Q: What does HSE06 give for Bi_{Fe} in Cu3FeS4 (space group I-42m) (1 of 4 replaced)?
A: The total spin moment m_s of the cell is 8.994 μB and the maximum spin magnetic moment on a single atom is 3.754 μB.

Q: What does PBEsol give for I_{S} (site 3 of 3) in La3AgSnS7 (space group P63) (1 of 28 replaced) (remark: doubtful: the moment doesn't fit the electron count, so bands are partly filled on this k-mesh)?
A: The total spin moment m_s of the cell is 0.888 μB and the maximum spin magnetic moment on a single atom is 0.139 μB.

Task: estimate the r2SCAN+rVV10 result for Va_{Se}⁰ (next to 3 Mo) in W3MoSe4Te4 (space group P-6m2) (48-atom host supercell) (remark: doubtful).
Answer: total spin moment m_s of the cell 0.117 μB and maximum spin magnetic moment on a single atom 0.029 μB

Q: What does r2SCAN+D3(BJ) give for Sb_{Se} (next to 1 In) in YInSe3 (space group P3m1) (1 of 27 replaced)?
A: The total spin moment m_s of the cell is 1 μB and the maximum spin magnetic moment on a single atom is 0.314 μB.

Q: What does r²SCAN give for Se_{Cl} in Cs2NaIrCl6 (space group P-3m1) (1 of 18 replaced)?
A: The total spin moment m_s of the cell is 1 μB and the maximum spin magnetic moment on a single atom is 0.398 μB.

Task: estimate the HSE06 result for Br_{O} (2-fold site) in Sr3V2O8 (space group R-3m) (1 of 16 replaced).
Answer: total spin moment m_s of the cell 1 μB and maximum spin magnetic moment on a single atom 0.927 μB

Q: What does PBEsol give for a neutral Al vacancy (site 4 of 4) in ScAlN2 (space group Pm) (32-atom cell) (remark: doubtful: the moment doesn't fit the electron count, so bands are partly filled on this k-mesh)?
A: The total spin moment m_s of the cell is 2.506 μB and the maximum spin magnetic moment on a single atom is 0.509 μB.

Q: What does AM05 give for Ir_{Ta} in Ba3SrTa2O9 (space group P-3m1) (1 of 4 replaced)?
A: The total spin moment m_s of the cell is 2 μB and the maximum spin magnetic moment on a single atom is 1.070 μB.

Task: estimate the PBEsol result for Va_{H}⁰ (site 1 of 2) in NaAcFeH6 (space group P3m1) (27-atom host supercell).
Answer: total spin moment m_s of the cell 1 μB and maximum spin magnetic moment on a single atom 0.463 μB

Q: What does PBEsol give for Bi substituting for S (site 1 of 3) in Ag2CdSiS4 (space group Pmn21) (1 in 16) (remark: doubtful: the moment doesn't fit the electron count, so bands are partly filled on this k-mesh)?
A: The total spin moment m_s of the cell is 0.842 μB and the maximum spin magnetic moment on a single atom is 0.183 μB.

Task: estimate the PBEsol+D3(BJ)+U result for Pb substituting for In (site 2 of 2) in In2Al4N5As (space group P3m1) (1 in 8) (remark: doubtful).
Answer: total spin moment m_s of the cell 0.126 μB and maximum spin magnetic moment on a single atom 0.038 μB

Task: estimate the r2SCAN+rVV10 result for a neutral Cl vacancy in Ba3SiCl2 (space group Immm) (30-atom cell) (remark: doubtful: the moment doesn't fit the electron count, so bands are partly filled on this k-mesh).
Answer: total spin moment m_s of the cell 1.108 μB and maximum spin magnetic moment on a single atom 0.031 μB